DFT results

Formula & System & Method & Remark & Mean E_ads per F from HF(g) with release of ½ H2(g), negative for exothermic adsorption [eV] \\
\hline
atomic F adsorbed as a layer on the Al- and Co-terminated (110) face of CoAl & F coverage of 10.3 atoms/nm² & RPBE on rescaled rev-vdW-DF2 geometries & the same calculation in rev-vdW-DF2 missed its lab check on pure metals; magnetic, but relaxed without spin; metastable, as a structure with another adatom moved lies lower & -0.69 \\